Calculations on a vacancy of Sr in tetragonal SrTiO3 (I4/mcm) (charge -1, spin 1/2, about C1 symmetry, nucleus: Sr with 12 O at 2.55 to 3.03 Å, 3.03 Å from the atom with the most spin) with HSE06 (remark: this charge is never the stable one; some of the distortion may be the host's own; the isotropic part lacks core polarization) yield a principal HFCC A(⁸⁷Sr), smallest in magnitude of 3.13 MHz, a ⁸⁷Sr principal hyperfine coupling constant of intermediate magnitude of 3.28 MHz and a ⁸⁷Sr A-tensor principal value A_3 (ordered by increasing magnitude) of 3.29 MHz.